First-principles data

MACE-MPA-0 (machine-learned potential) predicts that ordered PtGe0.125Si0.875 in Pm, monoclinic (+1.5% shear strain between [100] and [001]) has an E_strained − E_unstrained of 1.015 meV per atom and a stress in shear of 1.411 GPa. PET-OMat-S+D3(BJ) (machine-learned potential) gives ordered Mg0.5Zn0.5O in P3m1, trigonal (+2.4% biaxial strain in the (0001) plane, other dimensions held) an E_strained − E_unstrained of 12.01 meV per atom and a direction-averaged in-plane stress σ_ip (positive for tension) of 6.433 GPa. PET-MAD-S 1.6 (machine-learned potential) gives hcp titanium (+1.5% biaxial strain in the (0001) plane, other dimensions held) an E_strained − E_unstrained of 5.906 meV per atom and a direction-averaged in-plane stress σ_ip (positive for tension) of 3.580 GPa. SevenNet-0+D3(BJ) (machine-learned potential) predicts that BST50 in Cm, monoclinic (-1.5% uniaxial strain along [010], other dimensions held) has an E_strained − E_unstrained of 2.587 meV per atom and a uniaxial stress σ (positive in tension) of -4.506 GPa.